Computed values

Crystal, Symmetry, Theory, Result
Sc2Ni3Ru, P63/mmc, r²SCAN, permittivity at 633 nm (ε1) -2.0; permittivity at 633 nm (ε2) 30
Sc3NiSi2, Pnma, r²SCAN, states at the Fermi level per eV per atom of its element (Sc 3d) 0.65; states at the Fermi level per eV per atom of its element (Ni 3d) 0.29; states at the Fermi level per eV per atom of its element (Si 3p) 0.19
Fe2Pt, P63/mmc, r²SCAN, mean Bader charge (Fe) 0.37 e; mean Bader charge (Pt) -0.73 e
Cu3NbTe2S2, Cmm2, r²SCAN, mean Bader basin volume (Cu) 15.3 Å³; mean Bader basin volume (Nb) 14.3 Å³; mean Bader basin volume (Te) 36.7 Å³; mean Bader basin volume (S) 27.1 Å³
Y4AlSe2S, P2/m, r²SCAN, mean Bader charge (Y) 1.65 e; mean Bader charge (Al) -1.87 e; mean Bader charge (Se) -1.54 e; mean Bader charge (S) -1.65 e
Fe2Pt9Cu, P4/mmm, r²SCAN, net magnetic moment 0.77 μB per atom
Rb2Bi(IO3)5, Aem2, HSE, calculated band gap 4.29 eV
Y2Cu4Ga3Sn, P-4m2, r²SCAN, reflectance (450 nm) 46 %; reflectance (550 nm) 52 %; reflectance (633 nm) 56 %; reflectance (650 nm) 59 %
K5Bi2F12, C2/m, r²SCAN, net magnetic moment 0.04 μB per atom
Rb2C2, Pnma, r²SCAN, bulk over shear modulus 2.50; longitudinal sound speed 3.18 km/s; transverse sound speed 1.62 km/s; mean sound speed 1.82 km/s; Debye temperature 180 K; minimum lattice thermal conductivity 0.40 W/(m K)
NiPd9Zn2, P4/mmm, r²SCAN, plasma frequency 4.44 eV; rms Fermi velocity 3.29 ×10⁵ m/s; resistivity times mean free path 10.3 ×10⁻¹⁶ Ω m²; lowest plasma frequency 4.20 eV; highest plasma frequency 4.56 eV; resistivity times mean free path along best axis 9.81 ×10⁻¹⁶ Ω m²
K2SiN2, Ibam, r²SCAN, formation energy -0.71 eV per atom